Simulation summary

* AuNa₂KO₂ in Pnnm, #58: r²SCAN formation energy -1.21 eV/atom
* Ti₆Hf₂ScN₉ in R3̄, #148: r²SCAN ρ 7.40 g/cm³, E_hull (compound itself excluded from the hull) 27 meV per atom, cohesive energy 6.84 eV/atom, electronic density of states at the Fermi level N(EF) 0.36 per eV per atom
* NiCs₂Te₂ in Cmmm, #65: HSE06 theoretical bandgap 1.54 eV
* ZnCd₈Ag₁₅Ge₇BSe₃₂ in P1, #1: PBEsol magnetization M 0.00 μB/atom
* Mo₂La₂O₉ in Cmc2₁, #36: r²SCAN+U formation energy -2.72 eV/atom
* YWSbO6 in P212121: HSE06 atomic volume 14.1 A^3/atom
* NbTa₂N₃ in P6̄, #174: r²SCAN formation energy -1.35 eV/atom
* Sn₂Mg₄Te₃I₆ in P3̄m1, #164: G0W0 with spin-orbit coupling theoretical bandgap 0.79 eV